r²SCAN+rVV10 gives the reaction MoCl5 → MoCl4* + Cl* at a full inhibitor layer of CF3COOH (bound by CF3COOH → C2OF3* + O* + ½ H2; 3.9 per nm²), less one molecule per cell, on bare Mo(110) slab (1.54 nm² cell) (remark: not checked against measurements; the inhibitors move aside, over an unknown barrier) a reaction energy (from the separated reactants to the adsorbed products) of -2.27 eV.
RPBE//rev-vdW-DF2 predicts that the reaction CCH2OH* → CCHOH* + H* on Ru(0001) (remark: not checked against measurements) has a reaction energy (each species adsorbed separately) of -0.45 eV.